Simulation summary

Compound & Case & Theory & Remark & Result \\
\hline
Si–Si bond rupture in aqueous medium with HF as the etching species (silicon represented by the cluster Si(SiH$_{3}$)$_{2}$(OH)–SiH$_{3}$) & 2 additional explicit H₂O, etchant at 1 mol L⁻¹, associative reaction path & DLPNO-CCSD(T)/CBS//B3LYP-D4 plus ωB97M-V/SMD solvation & this method missed its lab check & G(reactant complex) − G(separated reactants) at 25 °C 24.6 kJ/mol; G(TS1) − ΣG(isolated reactants) at 25 °C (Si–F bond formation and 2 H transfers) 87.2 kJ/mol; ΔG$_{IM}$ relative to the sum of the isolated reactants (adduct intermediate, T = 25 °C) 81.2 kJ/mol; Gibbs free energy of TS2 (Si–Si cleavage with 2 H transfers) relative to the separated reactants at 25 °C 121.1 kJ/mol; G(product complex) − G(separated reactants) at 25 °C -79.6 kJ/mol \\
breaking of the Si-O bond in a cluster model of SiO$_{2}$, Si(OH)$_{3}$-OSiH$_{3}$, by H$_{3}$PO$_{4}$ with H$_{3}$O⁺ participation in the aqueous phase & associative mechanism, 3 additional explicit waters, preformed etchant complex at 1 mol/L & PBE0-D3(BJ)/SMD//B3LYP-D4 & this method missed its lab check & G(reactant complex) − G(separated reactants) at 25 °C 4.7 kJ/mol; G(TS1) − ΣG(isolated reactants) at 25 °C (Si–O bond formation and 2 H transfers) 61.1 kJ/mol; ΔG of the first intermediate (adduct) vs. separated reactants at 25 °C 46.5 kJ/mol; Gibbs free energy of the second transition state (H transfer) relative to the separated reactants at 25 °C 66.8 kJ/mol; Gibbs free energy change from the separated reactants to the second intermediate, an adduct, at 25 °C 59.4 kJ/mol; Gibbs energy of the third activated complex (breaking of the Si-O bond and transfer of H) minus that of the separated reactants at 25 °C 63.5 kJ/mol \\
H$_{2}$PO$_{4}$⁻-induced splitting of Ge(OH)$_{3}$-OGe(OH)$_{3}$ (GeO$_{2}$ model cluster) at its Ge–O bond under aqueous conditions & 3 additional explicit H₂O, etchant at 1 mol L⁻¹, associative reaction path & LC-ωPBE-D3(BJ)/SMD//B3LYP-D4 & this method missed its lab check & G(reactant complex) − G(separated reactants) at 25 °C -13.3 kJ/mol; free energy of the Ge–O bond-forming transition state TS1 relative to the isolated reactants at 25 °C 7.0 kJ/mol; ΔG of the first intermediate (adduct) vs. separated reactants at 25 °C -6.7 kJ/mol; Gibbs free energy of the second transition state (H transfer) relative to the separated reactants at 25 °C 24.7 kJ/mol; Gibbs free energy change from the separated reactants to the second intermediate, an adduct, at 25 °C 19.8 kJ/mol; G(product complex) − G(separated reactants) at 25 °C -4.3 kJ/mol \\
Si–Si bond rupture in aqueous medium with HF as the etching species (silicon represented by the cluster Si(OH)$_{2}$F–SiH$_{3}$) & 3 additional explicit H₂O, etchant at 1 mol L⁻¹, associative reaction path & PBE0-D3(BJ)/SMD//B3LYP-D4 & this method missed its lab check & G(reactant complex) − G(separated reactants) at 25 °C 12.4 kJ/mol; G(TS1) − ΣG(isolated reactants) at 25 °C (Si–F bond formation and 2 H transfers) 35.6 kJ/mol; ΔG$_{IM}$ relative to the sum of the isolated reactants (adduct intermediate, T = 25 °C) 24.7 kJ/mol; Gibbs free energy of TS2 (Si–Si cleavage with 3 H transfers) relative to the separated reactants at 25 °C 82.9 kJ/mol; G(product complex) − G(separated reactants) at 25 °C -97.0 kJ/mol \\
Si-O bond breaking by NH$_{3}$(aq) in SiO$_{2}$ modeled as a Si(OH)$_{3}$-OSi(OH)$_{3}$ cluster & 3 additional explicit H₂O, etchant at 1 mol L⁻¹, associative reaction path & ωB97M-V/SMD//B3LYP-D4 & this method missed its lab check & G(reactant complex) − G(separated reactants) at 25 °C 12.2 kJ/mol; free energy of the Si–N bond-forming transition state TS1 relative to the isolated reactants at 25 °C 43.2 kJ/mol; ΔG$_{IM}$ relative to the sum of the isolated reactants (adduct intermediate, T = 25 °C) 29.1 kJ/mol; relative free energy of TS2 at 25 °C (Si-O cleavage, separated reactants taken as zero) 100.2 kJ/mol; G(product complex) − G(separated reactants) at 25 °C 44.9 kJ/mol \\
wet chemical oxidation of the Si-Si bond of SiH$_{2}$(OH)-SiH$_{2}$OH (Si cluster model) with aqueous H$_{2}$O$_{2}$ & multistep oxidation in 1 M etchant with 3 extra explicit solvent waters & ωB97M-V/SMD//B3LYP-D4 & this method missed its lab check & G(reactant complex) − G(separated reactants) at 25 °C 18.6 kJ/mol; ΔG of the first intermediate (adduct) vs. separated reactants at 25 °C 82.9 kJ/mol; Gibbs free energy change from the separated reactants to the second intermediate, an adduct, at 25 °C 33.1 kJ/mol; Gibbs energy of the third transition state relative to the separated reactants (2 Si-O bonds form, Si-Si breaks, O-O breaks and 2 H transfers, 25 °C) 88.5 kJ/mol; G(product complex) − G(separated reactants) at 25 °C -562.3 kJ/mol \\
aqueous-phase Si–Br bond scission in SiH$_{3}$-Br by water (aided by HF) & 3 additional explicit H₂O, etchant at 1 mol L⁻¹, associative reaction path & r2SCAN-D4/SMD//B3LYP-D4 & this method missed its lab check & G(reactant complex) − G(separated reactants) at 25 °C 28.9 kJ/mol; ΔG$_{IM}$ relative to the sum of the isolated reactants (adduct intermediate, T = 25 °C) 11.6 kJ/mol; ΔG‡ of TS2 (Si–Br scission with 2 H transfers, 25 °C) measured from the separated reactants 10.1 kJ/mol; G(product complex) − G(separated reactants) at 25 °C -18.3 kJ/mol \\
Si-O bond breaking by H$_{2}$SO$_{4}$(aq) in SiO$_{2}$ modeled as a Si(OSiH$_{3}$)$_{2}$F-OSiH$_{3}$ cluster & associative mechanism, 3 additional explicit waters, preformed etchant complex at 1 mol/L & ωB97M-V/C-PCM//B3LYP-D4 & this method missed its lab check & G(reactant complex) − G(separated reactants) at 25 °C 31.1 kJ/mol; free energy of the Si–O bond-forming transition state TS1 relative to the isolated reactants at 25 °C 62.2 kJ/mol; ΔG of the first intermediate (adduct) vs. separated reactants at 25 °C 51.5 kJ/mol; Gibbs free energy change from the separated reactants to the second intermediate, an adduct, at 25 °C 77.8 kJ/mol; G(product complex) − G(separated reactants) at 25 °C 41.2 kJ/mol \\
the aqueous cleavage of the Si-O bond of Si(NH2)2(OH)-OSiH3 (a cluster model of silicon oxynitride) by water & 3 further explicit waters, in pure water, associative path & ωB97M-V/C-PCM//B3LYP-D4 & this method missed its lab check & G(reactant complex) − G(separated reactants) at 25 °C 14.9 kJ/mol; G(TS1) − ΣG(isolated reactants) at 25 °C (Si–O bond formation and 2 H transfers) 71.6 kJ/mol; ΔG of the first intermediate (adduct) vs. separated reactants at 25 °C -4.4 kJ/mol; Gibbs free energy of the second transition state (H transfer) relative to the separated reactants at 25 °C 15.9 kJ/mol; Gibbs free energy change from the separated reactants to the second intermediate, an adduct, at 25 °C 11.6 kJ/mol; Gibbs free energy of TS3 (Si–O bond formation with H transfer) relative to the separated reactants at 25 °C 55.5 kJ/mol \\
Zr–O bond-breaking reaction in the etching of ZrO$_{2}$ by aqueous HF$_{2}$⁻ with NH$_{4}$⁺, modeled by the Zr(OH)$_{3}$-OZr(OH)$_{3}$ cluster & 1 M pre-complexed etchant, +3 explicit H2O, new metal-ligand bond forms first & ωB97M-V/SMD//B3LYP-D4 & this method missed its lab check; includes the metal's uptake of water; the metal may hold too few waters; forms with a further bridge, which can be much lower, were left out & G(reactant complex) − G(separated reactants) at 25 °C -46.1 kJ/mol; free energy of the Zr–F bond-forming transition state TS1 relative to the isolated reactants at 25 °C -33.4 kJ/mol; G(first intermediate) − G(separated reactants) at 25 °C (intermediate with the bond intact and a new non-water group on the metal) -102.0 kJ/mol; G(TS2, 2 H transfers) − G(separated reactants) at 25 °C -54.3 kJ/mol; relative free energy of the bond-intact second intermediate bearing a new non-aqua ligand on the metal (25 °C, sum of isolated reactants set to zero) -89.8 kJ/mol; third-intermediate free energy relative to infinitely separated reactants (non-water ligand added to the metal, bond still intact, T = 25 °C) -154.5 kJ/mol \\
splitting of Ge(OH)F$_{2}$-OGe(OH)$_{3}$ (GeO$_{2}$ model cluster) at the Ge–O bond by H$_{2}$O$_{2}$ (its O–O bond remaining unbroken) under aqueous conditions & 3 additional explicit H₂O, etchant at 1 mol L⁻¹, associative reaction path & ωB97M-V/SMD//B3LYP-D4 & this method missed its lab check & G(reactant complex) − G(separated reactants) at 25 °C 13.8 kJ/mol; free energy of the Ge–O bond-forming transition state TS1 relative to the isolated reactants at 25 °C 21.3 kJ/mol; ΔG of the first intermediate (adduct) vs. separated reactants at 25 °C -1.2 kJ/mol; free energy of the second transition state (formation of the Ge–O bond) relative to the isolated reactants at 25 °C 22.1 kJ/mol; Gibbs free energy change from the separated reactants to the second intermediate, an adduct, at 25 °C 11.0 kJ/mol; ΔG‡ for H transfer via TS3 measured from the separated reactants at 25 °C 19.2 kJ/mol \\
Si–C bond cleavage by aqueous HF$_{2}$⁻ in the low-k organosilicate cluster model Si(OSiH$_{3}$)$_{3}$-CH$_{3}$ & 3 additional explicit H₂O, etchant at 1 mol L⁻¹, associative reaction path & r2SCAN-D4/SMD//B3LYP-D4 & this method missed its lab check & G(reactant complex) − G(separated reactants) at 25 °C 29.9 kJ/mol; free energy of the Si–F bond-forming transition state TS1 relative to the isolated reactants at 25 °C 57.1 kJ/mol; ΔG$_{IM}$ relative to the sum of the isolated reactants (adduct intermediate, T = 25 °C) 49.4 kJ/mol; ΔG‡(TS2) with respect to the separated reactants for Si–C scission with H transfer at 25 °C 146.6 kJ/mol; G(product complex) − G(separated reactants) at 25 °C -89.9 kJ/mol \\
aqueous-phase breaking of the Ge-Cl bond of Ge(OH)$_{3}$-Cl by the F⁻ ion & 3 additional explicit H₂O, etchant at 1 mol L⁻¹, associative reaction path & ωB97M-V/SMD//B3LYP-D4 & this method missed its lab check & G(reactant complex) − G(separated reactants) at 25 °C 11.3 kJ/mol; free energy of the Ge–F bond-forming transition state TS1 relative to the isolated reactants at 25 °C 21.6 kJ/mol; ΔG$_{IM}$ relative to the sum of the isolated reactants (adduct intermediate, T = 25 °C) -16.4 kJ/mol; relative free energy of TS2 at 25 °C (Ge-Cl cleavage, separated reactants taken as zero) -7.8 kJ/mol; G(product complex) − G(separated reactants) at 25 °C -18.6 kJ/mol \\
Ti–N hydrolysis step in wet etching of surface-oxidized titanium nitride by aqueous acid (H$_{3}$O⁺ on the Ti(OH)$_{3}$-NHTi(OH)$_{3}$ cluster) & 1 M etchant, +3 explicit H2O, hydrolytic cleavage & LC-ωPBE-D3(BJ)/SMD//B3LYP-D4 & this method missed its lab check; includes the metal's uptake of water; the metal may hold too few waters; forms with a further bridge, which can be much lower, were left out & G(reactant complex) − G(separated reactants) at 25 °C -30.9 kJ/mol; activation free energy ΔG‡ for breaking the Ti-N bond at 25 °C (referenced to infinitely separated reactants) -4.3 kJ/mol; G(product complex) − G(separated reactants) at 25 °C -82.5 kJ/mol \\
aqueous oxidation of the Si-Sb bond of SiH2(OH)-SbH2 (a cluster model of antimony-doped silicon) by HO2⁻ & multistep oxidation in 1 M etchant with 3 extra explicit solvent waters & DLPNO-CCSD(T)/CBS//B3LYP-D4 plus ωB97M-V/SMD solvation & this method missed its lab check & G(reactant complex) − G(separated reactants) at 25 °C -12.2 kJ/mol; free energy of the Si–O bond-forming transition state TS1 relative to the isolated reactants at 25 °C 24.4 kJ/mol; ΔG$_{IM}$ relative to the sum of the isolated reactants (adduct intermediate, T = 25 °C) -9.6 kJ/mol; free energy of the second transition state (formation of the Sb-O bond with cleavage of the Si-Sb and O-O bonds) with respect to the isolated reactants at 25 °C 8.3 kJ/mol; G(product complex) − G(separated reactants) at 25 °C -428.6 kJ/mol \\
aqueous cleavage of the Si-N bond of Si(OPO(OH)2)(OH)2-NHSiH3 (a cluster model of nitride in phosphoric acid) by water (helped by H3PO4) & 3 additional explicit H₂O, etchant at 1 mol L⁻¹, associative reaction path & r2SCAN-D4/SMD//B3LYP-D4 & this method missed its lab check & G(reactant complex) − G(separated reactants) at 25 °C -15.9 kJ/mol; free energy of the Si–O bond-forming transition state TS1 relative to the isolated reactants at 25 °C 5.8 kJ/mol; ΔG of the first intermediate (adduct) vs. separated reactants at 25 °C -15.3 kJ/mol; Gibbs free energy change from the separated reactants to the second intermediate, an adduct, at 25 °C -19.6 kJ/mol; ΔG‡ for Si-N bond cleavage via TS3 measured from the separated reactants at 25 °C -9.8 kJ/mol; G(product complex) − G(separated reactants) at 25 °C -80.2 kJ/mol \\
the aqueous cleavage of the Ge-O bond of Ge(OH)3-OSiH3 (a cluster model of SiGe's oxide) by H2O2 (keeping its O-O bond) & 3 further explicit waters, etchant at 1 mol/L, associative path & r2SCAN-D4/SMD//B3LYP-D4 & this method missed its lab check & G(reactant complex) − G(separated reactants) at 25 °C 14.8 kJ/mol; free energy of TS1 (Ge–O formation with H transfer) relative to the isolated reactants at 25 °C 33.2 kJ/mol; ΔG$_{IM}$ relative to the sum of the isolated reactants (adduct intermediate, T = 25 °C) 29.3 kJ/mol; G(TS2) − G(separated reactants) for Ge–O bond breaking with H transfer at 25 °C 53.9 kJ/mol; G(product complex) − G(separated reactants) at 25 °C 29.7 kJ/mol \\
HF$_{2}$⁻-induced splitting of Si(NH$_{2}$)$_{3}$-NHCH$_{3}$ (SiCN model cluster) at its Si–N bond under aqueous conditions & 3 additional explicit H₂O, etchant at 1 mol L⁻¹, associative reaction path & ωB97M-V/C-PCM//B3LYP-D4 & this method missed its lab check & G(reactant complex) − G(separated reactants) at 25 °C 29.5 kJ/mol; free energy of the Si–F bond-forming transition state TS1 relative to the isolated reactants at 25 °C 46.2 kJ/mol; ΔG$_{IM}$ relative to the sum of the isolated reactants (adduct intermediate, T = 25 °C) -13.2 kJ/mol; relative free energy of TS2 at 25 °C (Si-N cleavage, separated reactants taken as zero) 5.7 kJ/mol; G(product complex) − G(separated reactants) at 25 °C -40.0 kJ/mol \\
OH⁻-induced splitting of the Si–N bond of the water-solvated silicon nitride cluster Si(OH)$_{3}$-NH$_{2}$ & 1 further explicit water, etchant at 1 mol/L, associative path & r2SCAN-D4/SMD//B3LYP-D4 & this method missed its lab check; with so few waters the separated reactants lie too high, so the etchant seems too reactive & G(reactant complex) − G(separated reactants) at 25 °C -23.4 kJ/mol; free energy of TS1 (Si–O formation with H transfer) relative to the isolated reactants at 25 °C 24.5 kJ/mol; ΔG of the first intermediate (adduct) vs. separated reactants at 25 °C -4.2 kJ/mol; Gibbs free energy of the second transition state (H transfer) relative to the separated reactants at 25 °C 0.0 kJ/mol; Gibbs free energy change from the separated reactants to the second intermediate, an adduct, at 25 °C -12.5 kJ/mol; G$_{rel}$ of the 3rd intermediate (adduct, T = 25 °C, zero at isolated reactants) -14.4 kJ/mol \\
aqueous oxidation of the Si-Si bond of Si(OSiH3)(SiH3)2-SiH3 (a cluster model of silicon under its native oxide) by H2O2 & multistep oxidation in 1 M etchant with 3 extra explicit solvent waters & LC-ωPBE-D3(BJ)/SMD//B3LYP-D4 & this method missed its lab check & G(reactant complex) − G(separated reactants) at 25 °C 29.9 kJ/mol; ΔG$_{IM}$ relative to the sum of the isolated reactants (adduct intermediate, T = 25 °C) 87.8 kJ/mol; relative Gibbs energy of TS2 at 25 °C (forming Si-O, breaking Si-Si and O-O, transferring H, separated reactants = 0) 128.0 kJ/mol; G(product complex) − G(separated reactants) at 25 °C -479.3 kJ/mol \\
aqueous cleavage of the Si-O bond of Si(OSi(OH)3)(OH)2-OSi(OH)3 (a cluster model of SiO2) by OH⁻ & 3 additional explicit H₂O, etchant at 1 mol L⁻¹, associative reaction path & LC-ωPBE-D3(BJ)/SMD//B3LYP-D4 & this method missed its lab check & G(reactant complex) − G(separated reactants) at 25 °C -37.8 kJ/mol; free energy of TS1 (Si–O formation with H transfer) relative to the isolated reactants at 25 °C 9.8 kJ/mol; ΔG$_{IM}$ relative to the sum of the isolated reactants (adduct intermediate, T = 25 °C) -1.7 kJ/mol; relative free energy of TS2 at 25 °C (Si-O cleavage, separated reactants taken as zero) 19.2 kJ/mol; G(product complex) − G(separated reactants) at 25 °C -20.9 kJ/mol \\
the aqueous cleavage of the In-N bond of In(OH)2(H2O)-NHIn(OH)2(H2O) (a cluster model of InN) by F⁻ & 3 further explicit waters, etchant at 1 mol/L, a path on which the metal first binds the new group & ωB97M-V/SMD//B3LYP-D4 & this method missed its lab check; includes the metal's uptake of water; the metal may hold too few waters; forms with a further bridge, which can be much lower, were left out & G(reactant complex) − G(separated reactants) at 25 °C -9.2 kJ/mol; free energy of the In–F bond-forming transition state TS1 relative to the isolated reactants at 25 °C 13.0 kJ/mol; relative free energy of the pre-cleavage intermediate carrying a new non-aqua ligand on the metal (25 °C, sum of isolated reactants set to zero) -33.2 kJ/mol; relative free energy of TS2 at 25 °C (In-N cleavage, separated reactants taken as zero) 38.1 kJ/mol; G(product complex) − G(separated reactants) at 25 °C -7.2 kJ/mol \\
hydrolytic cleavage of the silicon–oxygen bond of the low-k organosilicate model compound Si(CH$_{3}$)(OH)$_{2}$-OSi(OH)$_{3}$ by H$_{3}$O⁺ in aqueous acid & 3 additional explicit H₂O, etchant at 1 mol L⁻¹, associative reaction path & LC-ωPBE-D3(BJ)/SMD//B3LYP-D4 & this method missed its lab check; probably too high, as the hydronium must stay beside the bond & G(reactant complex) − G(separated reactants) at 25 °C 28.6 kJ/mol; free energy of TS1 (Si–O formation with H transfer) relative to the isolated reactants at 25 °C 90.4 kJ/mol; ΔG$_{IM}$ relative to the sum of the isolated reactants (adduct intermediate, T = 25 °C) 90.2 kJ/mol; G(TS2) − G(separated reactants) for Si–O bond breaking with H transfer at 25 °C 102.7 kJ/mol; G(product complex) − G(separated reactants) at 25 °C 52.3 kJ/mol \\
Si–O bond cleavage in Si(OH)$_{3}$-OTi(OH)$_{3}$ (titanium silicate cluster model) by OH⁻ in aqueous solution & 3 additional explicit H₂O, etchant at 1 mol L⁻¹, associative reaction path & ωB97M-V/C-PCM//B3LYP-D4 & this method missed its lab check; includes the metal's uptake of water; the metal may hold too few waters; forms with a further bridge, which can be much lower, were left out & G(reactant complex) − G(separated reactants) at 25 °C -66.4 kJ/mol; G(TS1) − ΣG(isolated reactants) at 25 °C (Si–O bond formation and 2 H transfers) 20.8 kJ/mol; ΔG$_{IM}$ relative to the sum of the isolated reactants (adduct intermediate, T = 25 °C) -13.8 kJ/mol; relative free energy of TS2 at 25 °C (Si-O cleavage, separated reactants taken as zero) 0.6 kJ/mol; G(product complex) − G(separated reactants) at 25 °C -39.5 kJ/mol \\